compound	system	functional	remark	initial-state oxygen 1s core-electron binding energy minus its mean value in the film without defects [eV]	initial-state oxygen 1s core-electron binding energy minus that of the same atom without the defect [eV]
amorphous InGaZnO4	O atom (bonded to 1 In and 2 Zn; to 1 In and 3 Zn without the defect; 2.12 Å from the defect) at an O vacancy (charge +2; the missing O was bonded to 2 In and 1 Zn; nearest metals In at 2.0 Å, In at 2.1 Å, Zn at 2.8 Å, Zn at 3.5 Å and Ga at 3.6 Å)	r²SCAN	not checked against measurements; a learned potential made the glass; includes a lasting rearrangement of the glass; without the cell's charged background, about 0.2 eV higher per unit of positive charge; with the core hole its sign may differ	-0.50	0.51
a-In-Ga-O (cation ratio In:Ga = 3:1)	O atom (bonded to 3 In and 1 Ga; 2.93 Å from the defect) at interstitial H (charge -1; as a hydroxyl; nearest metals In at 2.6 Å, Ga at 2.8 Å, Ga at 2.8 Å, In at 2.9 Å and Ga at 3.0 Å)	r²SCAN	not checked against measurements; a learned potential made the glass; it may ionize in a larger cell; metals trap two of the electrons, and in HSE06 such forms are almost never as stable as charge +1; without the cell's charged background, about 0.2 eV higher per unit of positive charge; with the core hole its sign may differ	0.77	0.04